We ran DD-r2SCANH on C6H14P4O4Te2 (P-1) and found that its calculated min. direct gap is 1.733 eV.

When KTlCl4 (I41/a) (+1.5% (100) biaxial strain) is calculated with HSE06, the calculated min. direct gap is 3.845 eV, the total energy per atom referenced to zero strain is 0.482 meV/atom and the half-trace of the in-plane stress tensor (compression negative) is 0.212 GPa.

When anatase TiO2 (I41/amd) is calculated with PBE0, the calculated min. direct gap is 4.790 eV. Measurements on TiO2 (I41/amd) find a smallest direct gap of 3.5 eV (anatase).

We ran PBE0@PBE on Y3AlO6 (R3) (at 9 GPa) and found that its calculated min. direct gap is 7.191 eV.

We ran HSEsol on C7H7N5O2S (P-1) (at 6 GPa) and found that its calculated min. direct gap is 4.359 eV.

When La4PdO7 (C2/m) is calculated with WC, the calculated min. direct gap is 0.752 eV.

When Sr2TeSeV4O16 (C2/m) (under 6 GPa pressure) is calculated with TASK, the calculated min. direct gap is 1.386 eV.

We ran HSE12 on ordered In0.625Ga0.375N (C2/m) and found that its calculated min. direct gap is 1.821 eV.

We ran PBEsol on Ga2Al2BP5 (R3m) (in the unit cell of Ga2Al2BAs5) and found that its calculated min. direct gap is 0.616 eV.

When KSrP (P4/nmm) is calculated with HSE06, the calculated min. direct gap is 1.869 eV, the direction-averaged hole mass m_h (harmonic mean) is 0.929 m_e and the median of the energy distribution of optical transitions is 4.432 eV.

We ran LDA on KIF6 (R-3m) and found that its calculated min. direct gap is 3.751 eV.

We ran HSE06 on Ag2ZnGeS2Se2 (Fmm2) and found that its calculated min. direct gap is 1.063 eV.

When K2LiGaF6 (Fm-3m) is calculated with revPBE0, the calculated min. direct gap is 9.741 eV.

When KLaSn2O6 (P4/mmm) is calculated with PBEsol, the calculated min. direct gap is 2.013 eV.

We ran HSE06 on Sr2MgCl6 (C2/m) and found that its calculated min. direct gap is 5.668 eV and its median of the energy distribution of optical transitions is 10.80 eV.

When C7H7NO3S (P-1) is calculated with HSE06+D3, the calculated min. direct gap is 3.064 eV.

We ran GW (G0W0@r2SCAN) on Be2Zn5S7 (R3m) and found that its calculated min. direct gap is 3.959 eV.

We ran B1WC on ordered Cs0.75Na0.25Te (Immm) and found that its calculated min. direct gap is 1.677 eV.

We ran TASK on Ba2Pd2TeSeO12 (C2) (in the unit cell of Ca2Pd2TeSeO12) and found that its calculated min. direct gap is 2.124 eV.

When Al2SSe2 (Cc) (+1% uniaxial deformation along [001]) is calculated with GLLB-SC, the calculated min. direct gap is 4.801 eV.

We ran PBEsol on Y2ZnSnO6 (C2/m) and found that its calculated min. direct gap is 2.601 eV.

When TaNbO5 (Cm) is calculated with r2SCAN (remark: doubtful: it relaxed to a cell whose proportions differ from the given one's by over 8%), the calculated min. direct gap is 3.399 eV.

When CH4N2O (Pnma) (at 6 GPa) is calculated with HSE06+D3, the calculated min. direct gap is 6.653 eV.

We ran r2SCAN+rVV10 on Si2H2Cl4 (P21/c) (in the unit cell of Ge2H2Cl4) and found that its calculated min. direct gap is 4.914 eV.

When Ag2O (Fd-3m) is calculated with DD-r2SCANH, the calculated min. direct gap is 3.969 eV. In the lab, Ag2O (Pn-3m) shows a band gap of 1.4 eV (direct, approximate).

We ran TPSS on Cs2BaO2 (P-1) and found that its calculated min. direct gap is 1.514 eV.

When ordered Ge0.25Si0.75 (P-4m2) is calculated with MS2, the calculated min. direct gap is 1.061 eV.

When Al2S3 (Pna21) is calculated with DD-r2SCANH, the calculated min. direct gap is 3.258 eV and the median of the energy distribution of optical transitions is 7.849 eV. When Al2S3 (α, P61) is measured, the band gap is 4.1 eV (300 K).

When ordered Mg0.25Cd0.5Zn0.25Te (R3m) is calculated with HSE06, the calculated min. direct gap is 1.740 eV.

When CS2 (P42/mnm) (under 4.5 GPa pressure) is calculated with HSE06+D3, the calculated min. direct gap is 3.197 eV.

We ran rVV10 on C12H12S4 (P21/c) (under 1 GPa pressure) (remark: doubtful: the cell isn't fully relaxed) and found that its calculated min. direct gap is 1.237 eV.

When HfW2O8 (P-3m1) (+2% (0001) biaxial strain) is calculated with r2SCAN+D3(BJ), the calculated min. direct gap is 4.094 eV.